DFT results

Compound & Space group & Case & Theory & Remark & Result \\
\hline
O vacancy near the interface of amorphous Al2O3 on single-layer MoS2 & - & 3-coordinated site (all Al) in amorphous Al2O3, 2.1 Å away from interface 1 & TASK & one site in one model; a metastable level in HSE06; not converged with the cell's size; the same calculation in HSE06 missed its lab check & +1/0 transition energy above the valence-band top of single-layer MoS2 1.72 eV \\
Ta & Im-3m & random substitution of tantalum by niobium, 12.0 for every 100 atomic sites of the perfect crystal & r2SCAN on PBEsol geometries & - & density of states at the Fermi level 1.2 states/(eV atom) \\
3-atom iridium cluster supported on fluorinated α-Al2O3(0001) at a bridging fluorine coverage of 15.3 nm⁻² & - & unreacted with the surface & r2SCAN+rVV10 & this method missed its lab check & heaped or upright form energy, taken relative to the flat-lying form -0.20 eV \\
hydroxylated wurtzite ZnO(10-10), with 3.0 terminal OH, 3.0 bridging OH and 3.0 H2O per nm² of surface & - & O atom (in ClMoO2; bonded to Mo; one of 2 alike) of reacted MoO2Cl2 (split into ClHMoO3 (with OH from the slab, with no bond to the surface) and Cl (on Zn)), adsorption density 0.75 nm⁻² & r2SCAN on r2SCAN+rVV10 geometries & other products may be lower; less sure, as electrons probably drifted into a level that the hole pulls down & Bader atomic charge q(O) in the core-hole final state, hole charge counted -0.50 e; increase in the adsorbate's Bader electron population with the core hole (an overestimate of the charge transfer) 0.30 \\
Ti3SiC2 & P63/mmc & H migration by the interstitial mechanism, at the highest saddle for diffusion within the (001) plane, H next to 2 Si and 1 Ti & r2SCAN meta-GGA & - & minimum H-Si distance 1.81 Å; minimum H-Ti distance 1.86 Å; d(H–nearest ideal Si site) 1.62 Å; H hop length 2.03 Å \\
zinc-blende AlAs & F-43m & Si on Al's site next to Te on As's site, charge 0, atom: Al with 3 As at 2.44 to 2.45 Å and 1 Te at 2.64 Å, 2.6 Å from the defect & r2SCAN ΔSCF & such values missed their lab check, which had only other elements; one k-point can split like atoms by about 0.3 eV & Al 2p XPS chemical shift relative to the defect-free host 0.13 eV; initial-state Al 2p binding-energy shift with respect to the pristine crystal 0.15 eV; final-state contribution to the Al 2p core-level shift relative to the perfect crystal -0.02 eV \\
adsorbate-free Ni(111) surface & - & ordered monolayer of the thiol C12H26S (R-SH → RS* + ½ H2, R = dodecyl), areal density 4.81 nm⁻², 1-molecule supercell & rev-vdW-DF2 & this kind of calculation missed its lab check & monolayer thickness d between the uppermost atoms of the uncoated substrate and of the molecules, neglecting H 14.9 Å \\
amorphous In-Ga-Zn oxide (In:Ga:Zn = 2:1:3) & - & O atom (bonded to 1 In, 1 Ga and 2 Zn at 1.84 to 2.25 Å), defect-free, quenched sample 6 & r2SCAN meta-GGA & such values missed their lab check; a learned potential made the glass; the sign means little, as η is near 1 & electric quadrupole coupling constant C_Q of the O-17 nucleus 2.07 MHz; η (EFG) 0.94 \\